Calculated properties

Cu3Te6BrCl2 (P1, triclinic), in the Au3Te6BrCl2 lattice by GGA-PBEsol → ⟨dNN⟩ 2.525 angstrom, avg. NN distance at the Cu site (4 neighbors) 2.557 angstrom
Y2Bi4O9 (C2/m, monoclinic) by HSE06 hybrid DFT → computed band gap 1.98 eV
CsPCl6 (F-43m, cubic) by MS-B86bl → electron effective mass m* 1.45 m_0
FeCo5Al4 (P4/mmm) by GGA-PBEsol → average volume per atom 11.2 Å3/atom